Task: estimate the SevenNet-0 (machine-learned potential) result for Ag2ScBO4 (I-4).
Answer: min. optical phonon freq. at Γ (imag. as negative) 56.70 cm⁻¹

Q: What does SevenNet-l3i5 (machine-learned potential) give for HfNbInC (P-3m1)?
A: The min. optical phonon freq. at Γ (imag. as negative) is 41.10 cm⁻¹.

Task: estimate the DFT (PBEsol) result for AlGaSe5 (I-4) (at 1.5 GPa).
Answer: min. optical phonon freq. at Γ (imag. as negative) 86.02 cm⁻¹, average ε∞ 11.71, orientationally averaged refractive index in the long-wavelength limit 3.423 and double refraction (ne − no) -0.790

Q: What does SevenNet-l3i5 (machine-learned potential) give for PTaO4 (Cm)?
A: The min. optical phonon freq. at Γ (imag. as negative) is -503.2 cm⁻¹.